Crystal; System; Theory; Remark; Result
hydroxylated α-cristobalite SiO2(101) (single silanols, 4.9 OH/nm²); band of the N-H stretch of hydrogen-bonded NH2 bonded to Mo (one mode per cell) at the reacting site after the step O-MoOCl3* + NH3 → O-MoOCl2(NH2)* + HCl (earlier: MoOCl4 binds at O-H and loses Cl as HCl), computational cell 1.6 nm² in area; rev-vdW-DF2; the product may have lower forms; average bond length for the stretching mode 1.036 angstrom
β-Si3N4(0001) with 6.0 NH2 and 6.0 NH per nm²; "band of the C-C stretch of CH2 bonded to C and Si (mixed with the rock of CH3 bonded to C; C-C stretch of CH3 bonded to C; the lower in wavenumber of 2 such; one mode per cell) at the reacting site after the step N-H* + Si(nPr)Cl3 → N-Si(nPr)Cl2* + HCl, 1.5 nm² cell"; DFT-PBEsol; the product may have lower forms; average bond length for the stretching mode 1.525 angstrom
clean Si(001)-(2×1) surface; band of the antisymmetric Si-Cl stretch of Cl bonded to Si (2 modes per cell) at the reacting site after the step SiHCl3(g) → SiCl3* + H* (at the two atoms of one dimer (bare Si and bare Ge)), computational cell 2.4 nm² in area; r2SCAN+rVV10; the product may have lower forms; "average bond length for the stretching mode 2.046 angstrom; Cartesian harmonic force constant k coupling the two atoms along their bond 14.7 eV/Å²"